La2YGa intermetallic (#63) was studied in r²SCAN, where its net magnetization equals 0.14 Bohr magnetons per atom.